With ωB97X-D3(BJ), we obtain for gaseous SiF3(iPr-amd)⁺ (doublet, cation of: (N,N'-diisopropylacetamidinato)trifluorosilane) a q_Hirshfeld(Si) of 0.59 e, a min. signed Hirshfeld charge on one F atom of -0.18 e, a maximum F partial atomic charge (Hirshfeld) of -0.17 e, a Hirshfeld partial charge of the N,N'-diisopropylacetamidinate (amd) ligand of 0.94 e, a Hirshfeld atomic spin population of silicon of 0.02 and a Hirshfeld spin population ρ_spin of each F of 0.00.